Computed values

r²SCAN run on FeB-type YPt (Pnma), (210) surface finished: WF = 3.39 eV
r²SCAN run on ScRh4Si2 (Pnma), (110) surface finished: WF = 4.23 eV
r²SCAN run on (0 1 3)-oriented orthorhombic Er1 Ir1 Os1 surface (Imma) finished: WF = 3.98 eV
r²SCAN run on (0 1 1)-oriented monoclinic Nb1 V2 W7 surface (P2/m) finished: WF = 4.33 eV
r²SCAN run on Lu2Nb4Ga3C3 (Cmcm), (310) surface finished: WF = 4.04 eV
r²SCAN run on CoNi (Pmma), (011) surface finished: WF = 4.82 eV
r²SCAN run on (3 3 1)-oriented cubic Al2 O1 Sc6 surface (Fm-3m) finished: WF = 3.32 eV
r²SCAN run on (1 0 0)-oriented tetragonal B2 Si1 Ta3 W2 surface (I4cm) finished: WF = 4.19 eV